r2SCAN gives AlTi₂Si₂ (Immm) a formation energy of -0.60 eV/atom.
r2SCAN gives Au3BiS4 (C2/m) a formation energy of -0.09 eV/atom.
SevenNet-0 (machine-learned potential) predicts that Gd3S2F4 (I4/mmm) has a formation energy of -3.20 eV/atom.
SevenNet-l3i5 (machine-learned potential) gives CuIr₄Sr₂Sb₃ (P4̄m2) a formation energy of -0.44 eV/atom.
HSE06 predicts that TiPt (R3̄m) (remark: doubtful: it includes the strain energy of another functional's geometry) has a formation energy of -0.63 eV/atom.
HSE06 predicts that NiFe₂Mn₃ (P3m1) has a formation energy of 0.13 eV/atom.
SOGGA predicts that Ga₅InAg₄ (Cm) has a formation energy of 0.03 eV/atom.
r2SCAN+D3(BJ) predicts that C₁₆H₈N₂ (P1̄) has a formation energy of 0.05 eV/atom.
LDA gives AgCuHgGeTe4 (I-4) (remark: doubtful: it includes the strain energy of another functional's geometry) a formation energy of -0.06 eV/atom.
HSE06 predicts that Ge₂HfCl₇F (Cm) (remark: doubtful: it includes the strain energy of another functional's geometry) has a formation energy of -1.50 eV/atom.
r2SCAN gives BiIn₂Au₂ (P3m1) a formation energy of -0.04 eV/atom.
LAK gives Sn₂RuNiLa (P4/nmm) (remark: doubtful: it includes the strain energy of another functional's geometry) a formation energy of -0.45 eV/atom.
LDA predicts that TiCo2CuAlGa (Pmm2) (Pmm2 order with 50% unlike pairs) (remark: doubtful: it includes the strain energy of another functional's geometry) has a formation energy of -0.41 eV/atom.
vdW-DF-C09 predicts that ZnCuSrGe₂ (I4̄m2) has a formation energy of -0.44 eV/atom.
optB88-vdW gives Zr₂Hf₂CN₃ (P3m1) (remark: doubtful: it includes the strain energy of another functional's geometry) a formation energy of -1.77 eV/atom.
PET-MAD-S 1.6 (machine-learned potential) predicts that Ba2GaSe (Cmcm) has a formation energy of -1.43 eV/atom.
mBEEF gives Pb4V3O10 (I4/mmm) (remark: doubtful: it includes the strain energy of another functional's geometry) a formation energy of -1.90 eV/atom.
r2SCAN+rVV10 predicts that MoRe₂Se₄Te₂ (P3m1) has a formation energy of -0.17 eV/atom.
MACE-MPA-0 (machine-learned potential) gives CrTi₄C₂N₃ (I4mm) (remark: not the ground state) a formation energy of -1.23 eV/atom.
PET-MAD-S 1.6 (machine-learned potential) predicts that Nb₂HfTi₃GeSi₂ (Amm2) has a formation energy of -0.72 eV/atom.
PBEsol gives ScRuCuSn (F-43m) a formation energy of -0.37 eV/atom.
AM05 predicts that Zn5In2O8 (I-4m2) (remark: doubtful: it includes the strain energy of another functional's geometry) has a formation energy of -1.41 eV/atom.
OFR2 gives TaMo3Se6Te2 (P-6m2) (remark: doubtful: it includes the strain energy of another functional's geometry) a formation energy of -0.59 eV/atom.
MACE-MPA-0 (machine-learned potential) gives Cs5CuAs2 (R-3m) a formation energy of -0.27 eV/atom.